hybrid DFT (HSE06) run on monoclinic C6H3Li2N3O7 in P21 finished: calculated least direct gap = 4.43 eV, calculated band gap with spin-orbit coupling = 4.27 eV
DFT (r2SCAN) run on TiFe2Co5 in I4/mmm finished: interband ε2 (0.5 eV) = 49, interband ε2 (0.75 eV) = 29, interband ε2 (1 eV) = 33, interband ε2 (1.25 eV) = 26, interband ε2 (1.5 eV) = 23, interband ε2 (2 eV) = 25